| formula | symmetry | case | theory | remark | isotropic hyperfine coupling constant a_iso for ¹¹⁵In [MHz] | axial component of the ¹¹⁵In hyperfine tensor, (A∥ − a_iso)/2 [MHz] |
|---|---|---|---|---|---|---|
| bixbyite In2O3 | Ia-3 | Ga on In's site next to Mg on In's site, charge 0, spin 1/2, on the In site with 6 O at a mean 2.18 Å and the In site with 6 O at a mean 2.19 Å, about C1 symmetry, nucleus: In with 5 O at 2.11 to 2.20 Å, 2.57 Å from the atom with the most spin | PBEsol on HSE06 geometries | a lower, rearranged state exists; the isotropic part lacks core polarization | -120 | 1.46 |